Simulation summary

1. LiPdIn2 (Fm-3m), (110) top surface, current along [1-10], single crystal with fully diffuse surfaces: r2SCAN + a Boltzmann size-effect model (remark: not checked against measurements; its bulk resistivity comes from a calculation that missed its lab check) thin-film resistivity at 295 K (5 nm thick) 21.8 μΩ cm, thin-film resistivity at 295 K (10 nm thick) 16.1 μΩ cm, thin-film resistivity at 295 K (20 nm thick) 12.9 μΩ cm
2. NRe3 (P-6m2), J ∥ [-12-10] on (10-10), single crystal, Fuchs-Sondheimer-type diffuse surfaces with p = 0: r2SCAN + a Boltzmann size-effect model (remark: not checked against measurements; its bulk resistivity comes from a calculation that missed its lab check) thin-film resistivity at 295 K (5 nm thick) 26.7 μΩ cm, thin-film resistivity at 295 K (10 nm thick) 21.8 μΩ cm, thin-film resistivity at 295 K (20 nm thick) 19.2 μΩ cm
3. CsCl-type AgZn, Fuchs–Sondheimer p = 0, no grain-boundary scattering, averaged over orientations: RPBE + a Boltzmann size-effect model (remark: not checked against measurements; its bulk resistivity comes from a calculation that missed its lab check) thin-film resistivity at 295 K (5 nm thick) 15.1 μΩ cm, thin-film resistivity at 295 K (10 nm thick) 11.2 μΩ cm, thin-film resistivity at 295 K (20 nm thick) 9.15 μΩ cm, thin-film resistivity at 295 K (50 nm thick) 7.91 μΩ cm
4. BTa (Cmcm), single-crystalline, (111) top surface, in-plane current with I ⟂ [10-1], specularity parameter p = 0 at all surfaces: r2SCAN + a Boltzmann size-effect model (remark: not checked against measurements; its bulk resistivity comes from a calculation that missed its lab check) thin-film resistivity at 295 K (5 nm thick) 19.5 μΩ cm, thin-film resistivity at 295 K (10 nm thick) 14.2 μΩ cm, thin-film resistivity at 295 K (20 nm thick) 11.2 μΩ cm
5. Au2Be (I4/mmm), single-crystalline, (100) top surface, in-plane current with I ⟂ [010], specularity parameter p = 0 at all surfaces: r2SCAN + a Boltzmann size-effect model (remark: not checked against measurements; its bulk resistivity comes from a calculation that missed its lab check) thin-film resistivity at 295 K (5 nm thick) 16.7 μΩ cm, thin-film resistivity at 295 K (10 nm thick) 12.3 μΩ cm, thin-film resistivity at 295 K (20 nm thick) 10.1 μΩ cm
6. D019 MoRh3 (P63/mmc), averaged over orientations, single crystal with fully diffuse surfaces: PBEsol + a Boltzmann size-effect model (remark: not checked against measurements; its bulk resistivity comes from a calculation that missed its lab check) thin-film resistivity at 295 K (5 nm thick) 27.3 μΩ cm, thin-film resistivity at 295 K (10 nm thick) 22.4 μΩ cm, thin-film resistivity at 295 K (20 nm thick) 19.8 μΩ cm, thin-film resistivity at 295 K (50 nm thick) 18.2 μΩ cm
7. Ta3B2 (P4/mbm), averaged over orientations, single crystal with fully diffuse surfaces: r2SCAN + a Boltzmann size-effect model (remark: not checked against measurements; its bulk resistivity comes from a calculation that missed its lab check) thin-film resistivity at 295 K (5 nm thick) 24.2 μΩ cm, thin-film resistivity at 295 K (10 nm thick) 17.2 μΩ cm, thin-film resistivity at 295 K (20 nm thick) 13.4 μΩ cm, thin-film resistivity at 295 K (50 nm thick) 11.0 μΩ cm
8. MgIn3 (Pm-3m), (001) top surface, current along [100], single crystal with fully diffuse surfaces: r2SCAN + a Boltzmann size-effect model (remark: not checked against measurements; its bulk resistivity comes from a calculation that missed its lab check) thin-film resistivity at 295 K (5 nm thick) 16.4 μΩ cm, thin-film resistivity at 295 K (10 nm thick) 12.4 μΩ cm, thin-film resistivity at 295 K (20 nm thick) 10.2 μΩ cm
9. Ge2Ni2Y (I4/mmm), single-crystalline, (111) top surface, in-plane current with I ⟂ [1-10], specularity parameter p = 0 at all surfaces: r2SCAN + a Boltzmann size-effect model (remark: not checked against measurements; its bulk resistivity comes from a calculation that missed its lab check) thin-film resistivity at 295 K (5 nm thick) 24.7 μΩ cm, thin-film resistivity at 295 K (10 nm thick) 20.4 μΩ cm, thin-film resistivity at 295 K (20 nm thick) 18.3 μΩ cm
10. L10 AuCu (P4/mmm), J ∥ [010] on (101), single crystal, Fuchs-Sondheimer-type diffuse surfaces with p = 0: RPBE + a Boltzmann size-effect model (remark: not checked against measurements; its bulk resistivity comes from a calculation that missed its lab check; the lattice has imaginary phonons at 295 K in one or more functionals) thin-film resistivity at 295 K (5 nm thick) 8.93 μΩ cm, thin-film resistivity at 295 K (10 nm thick) 6.50 μΩ cm, thin-film resistivity at 295 K (20 nm thick) 5.08 μΩ cm
11. beta-MgPd3 (Pm-3m), averaged over orientations, single crystal with fully diffuse surfaces: r2SCAN + a Boltzmann size-effect model (remark: not checked against measurements; its bulk resistivity comes from a calculation that missed its lab check) thin-film resistivity at 295 K (5 nm thick) 17.8 μΩ cm, thin-film resistivity at 295 K (10 nm thick) 13.4 μΩ cm, thin-film resistivity at 295 K (20 nm thick) 10.9 μΩ cm, thin-film resistivity at 295 K (50 nm thick) 9.29 μΩ cm
12. CrB-type ScSi (Cmcm), J ∥ [100] on (011), single crystal, Fuchs-Sondheimer-type diffuse surfaces with p = 0: r2SCAN + a Boltzmann size-effect model (remark: not checked against measurements; its bulk resistivity comes from a calculation that missed its lab check) thin-film resistivity at 295 K (5 nm thick) 114 μΩ cm, thin-film resistivity at 295 K (10 nm thick) 80.8 μΩ cm, thin-film resistivity at 295 K (20 nm thick) 63.4 μΩ cm
13. Al3Ni (Pnma), single-crystalline, (011) top surface, in-plane current with I ⟂ [100], specularity parameter p = 0 at all surfaces: r2SCAN + a Boltzmann size-effect model (remark: not checked against measurements; its bulk resistivity comes from a calculation that missed its lab check) thin-film resistivity at 295 K (5 nm thick) 24.3 μΩ cm, thin-film resistivity at 295 K (10 nm thick) 19.0 μΩ cm, thin-film resistivity at 295 K (20 nm thick) 16.0 μΩ cm
14. Al3Ir (P6_3/mmc), Fuchs–Sondheimer p = 0, no grain-boundary scattering, averaged over orientations: r2SCAN+SOC + a Boltzmann size-effect model (remark: not checked against measurements; its bulk resistivity comes from a calculation that missed its lab check; the lattice has imaginary phonons at 295 K in one or more functionals) thin-film resistivity at 295 K (5 nm thick) 69.8 μΩ cm, thin-film resistivity at 295 K (10 nm thick) 52.1 μΩ cm, thin-film resistivity at 295 K (20 nm thick) 41.7 μΩ cm, thin-film resistivity at 295 K (50 nm thick) 34.8 μΩ cm
15. Ge2Ni3Sr (P6_3/mmc), Fuchs–Sondheimer p = 0, no grain-boundary scattering, averaged over orientations: r2SCAN + a Boltzmann size-effect model (remark: not checked against measurements; its bulk resistivity comes from a calculation that missed its lab check) thin-film resistivity at 295 K (5 nm thick) 136 μΩ cm, thin-film resistivity at 295 K (10 nm thick) 103 μΩ cm, thin-film resistivity at 295 K (20 nm thick) 85.2 μΩ cm, thin-film resistivity at 295 K (50 nm thick) 74.5 μΩ cm
16. AuCu3-type Sn3Y, Fuchs–Sondheimer p = 0, no grain-boundary scattering, averaged over orientations: RPBE + a Boltzmann size-effect model (remark: not checked against measurements; its bulk resistivity comes from a calculation that missed its lab check; the phonons aren't converged) thin-film resistivity at 295 K (5 nm thick) 35.4 μΩ cm, thin-film resistivity at 295 K (10 nm thick) 30.5 μΩ cm, thin-film resistivity at 295 K (20 nm thick) 28.2 μΩ cm, thin-film resistivity at 295 K (50 nm thick) 26.8 μΩ cm
17. Rh (Fm-3m), J ∥ [110] on (001), single crystal, Fuchs-Sondheimer-type diffuse surfaces with p = 0: r2SCAN + a Boltzmann size-effect model thin-film resistivity at 295 K (5 nm thick) 8.14 μΩ cm, thin-film resistivity at 295 K (10 nm thick) 6.33 μΩ cm, thin-film resistivity at 295 K (20 nm thick) 5.37 μΩ cm
18. half-Heusler MgPtSb, J ∥ [110] on (001), single crystal, Fuchs-Sondheimer-type diffuse surfaces with p = 0: r2SCAN + a Boltzmann size-effect model (remark: not checked against measurements; its bulk resistivity comes from a calculation that missed its lab check) thin-film resistivity at 295 K (5 nm thick) 23.2 μΩ cm, thin-film resistivity at 295 K (10 nm thick) 17.6 μΩ cm, thin-film resistivity at 295 K (20 nm thick) 14.5 μΩ cm
19. Al6Re (Cmcm), single-crystalline, (101) top surface, in-plane current with I ⟂ [010], specularity parameter p = 0 at all surfaces: r2SCAN + a Boltzmann size-effect model (remark: not checked against measurements; its bulk resistivity comes from a calculation that missed its lab check) thin-film resistivity at 295 K (5 nm thick) 88.0 μΩ cm, thin-film resistivity at 295 K (10 nm thick) 73.6 μΩ cm, thin-film resistivity at 295 K (20 nm thick) 66.3 μΩ cm
20. HfNi2Si2 (I4/mmm), Fuchs–Sondheimer p = 0, no grain-boundary scattering, averaged over orientations: RPBE + a Boltzmann size-effect model (remark: not checked against measurements; its bulk resistivity comes from a calculation that missed its lab check) thin-film resistivity at 295 K (5 nm thick) 24.8 μΩ cm, thin-film resistivity at 295 K (10 nm thick) 19.5 μΩ cm, thin-film resistivity at 295 K (20 nm thick) 16.7 μΩ cm, thin-film resistivity at 295 K (50 nm thick) 15.1 μΩ cm
21. AlNTi2 MAX phase, J ∥ [11-20] on (0001), single crystal, Fuchs-Sondheimer-type diffuse surfaces with p = 0: r2SCAN + a Boltzmann size-effect model (remark: not checked against measurements; its bulk resistivity comes from a calculation that missed its lab check) thin-film resistivity at 295 K (5 nm thick) 22.2 μΩ cm, thin-film resistivity at 295 K (10 nm thick) 18.9 μΩ cm, thin-film resistivity at 295 K (20 nm thick) 17.3 μΩ cm
22. Co2Si2Y (I4/mmm), J ∥ [1-10] on (111), single crystal, Fuchs-Sondheimer-type diffuse surfaces with p = 0: r2SCAN + a Boltzmann size-effect model (remark: not checked against measurements; its bulk resistivity comes from a calculation that missed its lab check) thin-film resistivity at 295 K (5 nm thick) 31.3 μΩ cm, thin-film resistivity at 295 K (10 nm thick) 24.0 μΩ cm, thin-film resistivity at 295 K (20 nm thick) 20.1 μΩ cm
23. ZrNi2Al5 (I4/mmm), averaged over orientations, single crystal with fully diffuse surfaces: RPBE + a Boltzmann size-effect model (remark: not checked against measurements; its bulk resistivity comes from a calculation that missed its lab check) thin-film resistivity at 295 K (5 nm thick) 39.4 μΩ cm, thin-film resistivity at 295 K (10 nm thick) 29.1 μΩ cm, thin-film resistivity at 295 K (20 nm thick) 23.4 μΩ cm, thin-film resistivity at 295 K (50 nm thick) 19.9 μΩ cm
24. Nb (Im-3m), (111) top surface, current in that plane and perpendicular to [10-1], single crystal with fully diffuse surfaces: r2SCAN + a Boltzmann size-effect model (remark: the phonons aren't converged) thin-film resistivity at 295 K (5 nm thick) 23.2 μΩ cm, thin-film resistivity at 295 K (10 nm thick) 21.3 μΩ cm, thin-film resistivity at 295 K (20 nm thick) 20.4 μΩ cm